DFT-PBE gives TiMoSe4 (P-6m2) an electronic DOS in a window of about ±0.2 eV centered on the Fermi energy of 0.219 states/eV per atom.
HSEsol predicts that Na4BN2Cl (P4/mmm) has a computed bandgap energy of 2.05 eV.